Computed values

According to G0W0@ωB97X-D3(BJ)//ωB97X-D3(BJ), gaseous ZrF4(AsH3) (name: (arsine)tetrafluorozirconium) (remark: not checked against measurements) has a binding energy of occupied level 7 (counted from the highest, with levels of like energy grouped) of 22.0 eV, a binding energy of occupied level 8 (counted from the highest, with levels of like energy grouped) of 35.0 eV, a binding energy of occupied level 9 (counted from the highest, with levels of like energy grouped) of 35.9 eV and a binding energy of occupied level 10 (counted from the highest, with levels of like energy grouped) of 40.0 eV.

According to r2SCAN ΔSCF on r2SCAN+rVV10 geometries, a surface O atom (bonded to H and Si, and to Al of the adsorbate; donating an H bond to Cl; 0.3 Å above the adsorbate-free surface's top heavy atom) beside intact adsorbed [AlMe2Cl]2 on hydroxylated α-cristobalite SiO2(101) (single silanols, 4.9 OH/nm²) (at a coverage of 0.61/nm²) (remark: its lab check passed, but had no case like this; partly dissociated, with a bond stretched by over 18%) has a core-level O 1s binding energy (from the vacuum level of the adsorbate-free surface, calibrated to one measured line) of 539.37 eV, a core-level O 1s binding-energy shift (relative to the substrate's own line) of 1.40 eV, an initial-state part of the O 1s shift (relative to the substrate's own line) of 1.41 eV and a final-state (screening) part of the O 1s shift (relative to the substrate's own line) of -0.01 eV.

According to ωB97M-V//r2SCAN+rVV10, AsH3 adsorbed on bare bixbyite In2O3(111) (coverage 0.56 per nm², intact) (remark: not checked against measurements; at best metastable, as a reacted form is lower in r2SCAN+rVV10) has an adsorption energy (negative if bound) of -0.59 eV.

At the rev-vdW-DF2 level, a 6-atom Ni cluster on β-Si3N4(10-10) with 4.5 NH2 and 4.5 NH per nm² (lowest total energy among the structures sampled, no cluster-surface reaction) (remark: the same calculation in r2SCAN+rVV10 missed its lab check; an atom lies within the surface; rests on an intact structure that is metastable against reacting with the surface) shows an energy to split into adsorbed clusters of 4 and 2 atoms of 2.16 eV.

According to ωB97M-V/SMD//B3LYP-D4, NH4⁺-aided hydrolytic cleavage of Si-O in Si(OSiH3)3-OH in water, Si(OSiH3)3-OH being a cluster model of SiO2 (explicit solvation by 3 further H2O, 1 mol dm⁻³ etchant, associative mechanism as an alternative to the lowest route found) (remark: this method missed its lab check) has a Gibbs energy barrier at 25 °C (largest rise from the reactants or any minimum reached first) of 98.8 kJ/mol.

At the B2GP-PLYP-D3(BJ)//ωB97X-D3(BJ) level, the gas-phase dissociative electron attachment e⁻ + BCl2(hmds) → BCl(hmds) + Cl⁻ (hmds: bis(trimethylsilyl)amido) (remark: not checked against measurements) shows a thermochemical threshold energy at 0 K of 1.37 eV.

At the HSE06 level, B on Al's site next to O on N's site in wurtzite AlN (P63mc) (charge 0, spin 1/2, about Cs symmetry, nucleus: B with 3 N at 1.59 to 1.60 Å and 1 Al at 2.46 Å, part of the defect and with the most spin) (remark: in a test radical the isotropic part was over 25% off the all-electron value) shows a principal ¹¹B hyperfine value (smallest in size) of 77.2 MHz, a principal ¹¹B hyperfine value (middle in size) of 77.3 MHz, a principal ¹¹B hyperfine value (largest in size) of 179 MHz and a core-polarization part of the isotropic ¹¹B hyperfine coupling of -45.4 MHz.

At the HISS level, C on N's site with added H near the interface of SiO2 on the polar faces of GaN (3.9 Å into the GaN from interface 1, the Ga face, (0001), of GaN against SiO2) (remark: one site in one model; not checked against measurements) shows a binding energy (positive if bound) relative to a free H atom (charge +1 before and after) of 3.30 eV, a binding energy (positive if bound) relative to a free H atom (charge 0 before and after) of 3.45 eV, a binding energy (positive if bound) relative to a free H atom (Fermi level at the VBM of GaN) of 3.30 eV, a binding energy (positive if bound) relative to a free H atom (Fermi level at mid-gap of GaN) of 2.61 eV and a binding energy (positive if bound) relative to a free H atom (Fermi level at the CBM of GaN) of 0.58 eV.

According to r2SCAN ΔSCF on r2SCAN+rVV10 geometries, an N atom (bonded to H and 2 C, and to Ir of the surface) of intact adsorbed HNEtMe on bare Ir(111) (coverage 0.98 per nm²) (remark: its lab check passed, but had no case like this) has a core-level N 1s binding energy (from the Fermi level, calibrated to one measured line) of 399.73 eV.

At the HSE06 level, interstitial iron (Fe(i)) in monoclinic HfO2 (P21/c, #14) (spin magnetic moments of 3 and 2 μB in charge states +1 and 0, respectively) (remark: a lower electronic state was found; the host also self-traps holes; such energies were too low in their lab check) shows a vertical emission energy if radiative (hole capture at charge 0) of 3.60 eV.

At the rev-vdW-DF2 level, CHCCHO/Rh(100) (remark: this method missed its lab check on binding energies) shows a harmonic free energy of adsorption at 10 Pa (200 °C) of -2.57 eV, a harmonic free energy of adsorption at 10 Pa (300 °C) of -2.26 eV and a harmonic free energy of adsorption at 10 Pa (400 °C) of -1.96 eV.

At the r2SCAN on HSE06 geometries level, S on C's site in C (Fd-3m) (charge -1, spin 1/2, about C2v symmetry, nucleus: C with 4 C at 1.52 to 1.55 Å, 2.54 Å from the atom with the most spin, mean of 2 alike) (remark: probably depends on the cell's size) shows a net spin on the atom (in its Voronoi cell) of 0.009 electrons.

According to HSE06-D3(BJ)//r2SCAN+rVV10, the reaction AsH2C(CH3)3(g) + Cl* → AsHC(CH3)3* + HCl(g) (exchange with a surface group; the molecule's H atom bonds to the surface group's Cl atom, and the rest of the molecule stays on the surface) at a surface Ga atom on otherwise clean GaP(001) 2×4 surface with mixed dimers (an adjacent phosphorus terminated by hydrogen, lateral cell area 2.36 nm²) (remark: not checked against measurements) has an adsorption energy before reaction (negative if bound) of -1.27 eV, a reaction energy (from the separated reactants to the separated products) of 0.13 eV, a reaction energy (from the separated reactants to the adsorbed products, before desorption) of -0.34 eV and a desorption energy of the gaseous product of 0.47 eV.

At the DD-RSH-CAM level, substitutional chromium on the gallium site (Cr(Ga)) in ordered Ga0.875Al0.125As (F-43m, #216) (ordered alloy, Wyckoff position 4a, coordinated by 4 As at an average distance of 2.46 Å) (remark: this charge state isn't settled) shows a distance from the Cr atom to its nearest neighbour, As (charge +1) of 2.48 Å, a displacement of the Cr atom from the lattice site (charge +1) of 0.11 Å, a distance from the Cr atom to its nearest neighbour, As (charge 0) of 2.47 Å, a displacement of the Cr atom from the lattice site (charge 0) of 0.04 Å, a distance from the Cr atom to its nearest neighbour, As (charge -1) of 2.49 Å and a displacement of the Cr atom from the lattice site (charge -1) of 0.04 Å.

At the r2SCAN on r2SCAN+rVV10 geometries level, the reaction Nb-O + H2 → Nb-H + H-O of one molecule with one Nb-O bond in non-crystalline Nb2O5 (minimum over the sampled bonds of this type) (remark: the same calculation in r2SCAN+rVV10 missed its lab check on reaction energies; a learned potential made the glass; the search is unsure in glasses with a metal; reducing the cations instead may be far more favourable; the attacked bond doesn't fully break) shows a reaction energy (from the free gas and the empty glass, negative if favourable) of -0.23 eV.

According to RPBE, Ta diffusion along the coincidence interface of Mo(001) with TiN(001) (surface cell ratio 8:9, misorientation 45°, ε1 = -0.7% and ε2 = -0.7% in TiN) (remark: the same calculation in r2SCAN missed its lab check; an idealized interface) has a migration barrier of the pair of substitutional Ta and a vacancy on Mo sites (along [010]) of 1.82 eV and a migration barrier of the pair of substitutional Ta and a vacancy on Mo sites (along [-100]) of 1.82 eV.

At the HSE06 level, Ga_Hf near the a-HfO2/a-InGaZnO4 interface (8-coordinated site (all O) in amorphous HfO2, 0.6 Å away from interface 2) (remark: one site in one model; shallow levels aren't counted) shows a stable charge with the Fermi level at the VBM of amorphous InGaZnO4 of 1 e and a stable charge with the Fermi level at the CBM of amorphous InGaZnO4 of -1 e.

At the HSE06 ΔSCF on r2SCAN+rVV10 geometries level, a C atom (bonded to 3 H and In; one of 3 alike) of intact adsorbed InMe3 on bare (101) surface of anatase TiO2 (at a coverage of 0.86/nm²) (remark: its lab check passed, but had no case like this) shows a core-level C 1s binding energy (from the vacuum level of the adsorbate-free surface, calibrated to one measured line) of 288.38 eV.

At the HSE06 (relaxed in HSE06) level, an interstitial N2 molecule in amorphous In-Ga-Zn oxide (In:Ga:Zn = 2:1:2) (mean over sites next to voids) (remark: a learned potential made the glass; not checked against measurements; a lower hop is often missed; one hop doesn't show how mobile it is) shows a lowest single-hop barrier (charge 0, N2 moves to another place) of 1.36 eV.

At the r2SCAN ΔSCF on r2SCAN+rVV10 geometries level, a Si atom (in C3H9Si; bonded to 3 C, and to O of the surface) of reacted SiMe3Cl (split into C3H9Si (on O) and Cl (on Al)) on hydroxyl-covered α-Al2O3(0001) bearing 5.1 bridging and 5.1 terminal OH per nm² (at a coverage of 0.73/nm²) (remark: not checked against measurements; other products may be lower) shows a core-level Si 2p3/2 binding-energy shift (relative to Si bonded to 3 C and Cl in gaseous SiMe3Cl) of 0.51 eV, an initial-state part of the Si 2p3/2 shift (relative to Si bonded to 3 C and Cl in gaseous SiMe3Cl) of 1.13 eV and a final-state (screening) part of the Si 2p3/2 shift (relative to Si bonded to 3 C and Cl in gaseous SiMe3Cl) of -0.62 eV.

According to r2SCAN, an In atom (bonded to 6 O at 2.09 to 2.25 Å) (the higher in coupling of 2 such) in amorphous indium-gallium oxide (3:1 In:Ga) (non-defective cell, melt-quench realization 6) (remark: such values missed their lab check, which had only other elements; a learned potential made the glass) has a quadrupole coupling C_Q of ¹¹⁵In of 145 MHz and a field-gradient asymmetry η of 0.50.

According to PBEsol on HSE06 geometries, Be on Ga's site next to Si on Ga's site in beta-Ga2O3 (C2/m) (charge +1, spin 1/2, on the Ga site with 4 O at a mean 1.84 Å and the Ga site with 4 O at a mean 1.84 Å, about Cs symmetry, nucleus: O with 1 Be at 2.04 Å and 2 Ga at 2.06 Å, with the most spin) has an isotropic ¹⁷O hyperfine coupling a of -26.1 MHz, an axial ¹⁷O hyperfine coupling b (A∥ = a + 2b) of -96.0 MHz, a quadrupole coupling eQVzz/h of ¹⁷O of -8.53 MHz and a net spin on the atom (in its Voronoi cell) of 0.664 electrons.

According to r2SCAN, an O atom (bonded to 1 Ga and 3 Zn; 2.61 Å from the defect) at an O vacancy (charge 0; the missing O was bonded to 1 Ga and 3 Zn; nearest metals Zn at 1.5 Å, Zn at 1.6 Å, Zn at 1.9 Å, Ga at 1.9 Å and Zn at 3.7 Å) in amorphous gallium-zinc oxide (1:1 Ga:Zn) (remark: not checked against measurements; a learned potential made the glass; with the core hole its sign may differ) has an initial-state O 1s binding-energy shift (relative to its element's mean in the defect-free film) of 0.31 eV and an initial-state O 1s binding-energy shift (relative to the same atom without the defect) of 0.22 eV.

According to r2SCAN, an O vacancy close to the SiO2/Si0.5Ge0.5(001) interface, with unstrained Si0.5Ge0.5 (2-coordinated site (all Si) in amorphous SiO2, 0.0 Å away from interface 1) (remark: one site in one model; shallow levels aren't counted) has a stable charge across the gap of Si0.5Ge0.5 of 0.00 e.